Q: What does r2SCAN+rVV10 give for WIr<sub>2</sub>O<sub>7</sub> [No. 14]?
A: The volume is 10.9 Å³ per atom.

Task: estimate the hybrid DFT (HSE06) result for HP-clinoenstatite MgSiO<sub>3</sub>.
Answer: calculated least direct gap 6.78 eV
Experiment gives MgSiO3 (enstatite, Pbca) a band gap of 8.8 eV (300 K, normal-incidence specular reflectance).

Task: estimate the DFT-PBEsol result for AlCr<sub>2</sub>Ti<sub>2</sub>C<sub>3</sub> MAX phase.
Answer: shear modulus 150 GPa and Young's modulus 362 GPa

Q: What does derived from G0W0@HSE06 give for AgAsTeO6 [P-31c]?
A: The widening of HSE06's gap by G0W0 is 1.10 eV.

Task: estimate the OFR2 result for NiCo<sub>3</sub>Mn<sub>3</sub>Hf [No. 166].
Answer: density 9.55 g/cm³ and states at Fermi level 0.30 per eV per atom

Q: What does DFT (r2SCAN) give for K<sub>8</sub>Pb<sub>2</sub>O<sub>9</sub> [No. 1]?
A: The bulk modulus is 30 GPa.

Q: What does DFT (r2SCAN) give for Al<sub>2</sub>Mn<sub>4</sub>Ni<sub>5</sub>Mg<sub>2</sub>Ge<sub>5</sub>O<sub>24</sub> [No. 1]?
A: The net moment is 0.00 μB per atom.

Task: estimate the DFT (r2SCAN) result for Mo<sub>3</sub>N<sub>4</sub> [No. 60].
Answer: largest atomic moment 0.81 μB, magnetisation 0.00 T, size of the spin polarisation at Fermi level 0.00 % and lead of parallel spins over the best other order -108.2 meV per magnetic atom